{"formula": "TiLaO3", "sg": "R-3c, No. 167", "xc": "r2SCAN+U", "bulk-to-shear modulus ratio": 2.60, "longitudinal elastic wave velocity (v_l) [km s⁻¹]": 6.58, "v_t [km s⁻¹]": 3.32, "average sound speed v_avg [km s⁻¹]": 3.72, "T_Debye [K]": 477, "minimum lattice contribution to the thermal conductivity [W/(m·K)]": 1.4}
{"formula": "Zn3CuLa2", "sg": "Pmm2, No. 25", "xc": "r2SCAN", "remark": "metallic, and in good metals electrons carry most of the heat", "bulk-to-shear modulus ratio": 3.44, "longitudinal elastic wave velocity (v_l) [km s⁻¹]": 3.49, "v_t [km s⁻¹]": 1.60, "average sound speed v_avg [km s⁻¹]": 1.80, "T_Debye [K]": 191, "minimum lattice contribution to the thermal conductivity [W/(m·K)]": 0.47}
{"formula": "LaMgAu2Ga2", "sg": "P-3m1", "xc": "r2SCAN", "remark": "metallic, and in good metals electrons carry most of the heat", "bulk-to-shear modulus ratio": 2.28, "longitudinal elastic wave velocity (v_l) [km s⁻¹]": 3.91, "v_t [km s⁻¹]": 2.06, "average sound speed v_avg [km s⁻¹]": 2.30, "T_Debye [K]": 249, "minimum lattice contribution to the thermal conductivity [W/(m·K)]": 0.59}
{"formula": "Ni2ZrCa", "sg": "P4/mmm, No. 123", "xc": "r2SCAN", "remark": "metallic, and in good metals electrons carry most of the heat", "bulk-to-shear modulus ratio": 2.14, "longitudinal elastic wave velocity (v_l) [km s⁻¹]": 4.78, "v_t [km s⁻¹]": 2.57, "average sound speed v_avg [km s⁻¹]": 2.86, "T_Debye [K]": 324, "minimum lattice contribution to the thermal conductivity [W/(m·K)]": 0.79}
{"formula": "Pt2ScLaGe2", "sg": "P-3m1, No. 164", "xc": "r2SCAN", "remark": "metallic, and in good metals electrons carry most of the heat", "bulk-to-shear modulus ratio": 2.19, "longitudinal elastic wave velocity (v_l) [km s⁻¹]": 4.44, "v_t [km s⁻¹]": 2.37, "average sound speed v_avg [km s⁻¹]": 2.64, "T_Debye [K]": 290, "minimum lattice contribution to the thermal conductivity [W/(m·K)]": 0.69}
{"formula": "SnZnPdRh", "sg": "I-4m2, No. 119", "xc": "r2SCAN", "remark": "metallic, and in good metals electrons carry most of the heat", "bulk-to-shear modulus ratio": 4.36, "longitudinal elastic wave velocity (v_l) [km s⁻¹]": 4.53, "v_t [km s⁻¹]": 1.90, "average sound speed v_avg [km s⁻¹]": 2.15, "T_Debye [K]": 257, "minimum lattice contribution to the thermal conductivity [W/(m·K)]": 0.75}
{"formula": "Sn2Pt9Ge", "sg": "P4/mmm, No. 123", "xc": "r2SCAN", "remark": "metallic, and in good metals electrons carry most of the heat", "bulk-to-shear modulus ratio": 3.90, "longitudinal elastic wave velocity (v_l) [km s⁻¹]": 4.09, "v_t [km s⁻¹]": 1.79, "average sound speed v_avg [km s⁻¹]": 2.02, "T_Debye [K]": 239, "minimum lattice contribution to the thermal conductivity [W/(m·K)]": 0.67}
{"formula": "SnSrF6", "sg": "Fm-3m, No. 225", "xc": "r2SCAN", "bulk-to-shear modulus ratio": 2.70, "longitudinal elastic wave velocity (v_l) [km s⁻¹]": 4.95, "v_t [km s⁻¹]": 2.46, "average sound speed v_avg [km s⁻¹]": 2.76, "T_Debye [K]": 298, "minimum lattice contribution to the thermal conductivity [W/(m·K)]": 0.72}
{"formula": "Mg4PdPtGe2", "sg": "P-6m2", "xc": "r2SCAN", "remark": "metallic, and in good metals electrons carry most of the heat", "bulk-to-shear modulus ratio": 1.81, "longitudinal elastic wave velocity (v_l) [km s⁻¹]": 4.99, "v_t [km s⁻¹]": 2.82, "average sound speed v_avg [km s⁻¹]": 3.13, "T_Debye [K]": 358, "minimum lattice contribution to the thermal conductivity [W/(m·K)]": 0.87}
{"formula": "Co3Ca4C5", "sg": "P-1, No. 2", "xc": "r2SCAN", "bulk-to-shear modulus ratio": 2.33, "longitudinal elastic wave velocity (v_l) [km s⁻¹]": 6.06, "v_t [km s⁻¹]": 3.17, "average sound speed v_avg [km s⁻¹]": 3.54, "T_Debye [K]": 420, "minimum lattice contribution to the thermal conductivity [W/(m·K)]": 1.1}
{"formula": "InCo4La8", "sg": "C2/m, No. 12", "xc": "r2SCAN", "remark": "metallic, and in good metals electrons carry most of the heat", "bulk-to-shear modulus ratio": 2.79, "longitudinal elastic wave velocity (v_l) [km s⁻¹]": 2.93, "v_t [km s⁻¹]": 1.44, "average sound speed v_avg [km s⁻¹]": 1.62, "T_Debye [K]": 159, "minimum lattice contribution to the thermal conductivity [W/(m·K)]": 0.35}
{"formula": "orthorhombic ZnGeN2", "xc": "r2SCAN", "bulk-to-shear modulus ratio": 1.79, "longitudinal elastic wave velocity (v_l) [km s⁻¹]": 7.30, "v_t [km s⁻¹]": 4.13, "average sound speed v_avg [km s⁻¹]": 4.59, "T_Debye [K]": 609, "minimum lattice contribution to the thermal conductivity [W/(m·K)]": 1.7}